Calculated properties

aminated (001) surface of monoclinic HfO2 with bridging NH2 and OH densities of 3.8 and 3.8 nm⁻², respectively, reaction MoOCl4 → MoOCl3* + Cl*, 1.06 nm² supercell by HSE06-D3(BJ)//r2SCAN+rVV10 (remark: not checked against measurements; the slab has a lower form) => reaction energy (from the separated reactants to the adsorbed products) -1.89 eV